DFT results

Crystal & Space group & System & Method & Remark & Total magnetic moment per cell [μ_B] & Highest spin moment of any atom [μ_B] \\
\hline
Y$_2$ScInN$_4$ & C2/m, No. 12 & V$_{In}^{×}$ defect, 32-atom cell & GGA-PBE & doubtful: the moment doesn't fit the electron count, so bands are partly filled on this k-mesh & 2.048 & 0.314 \\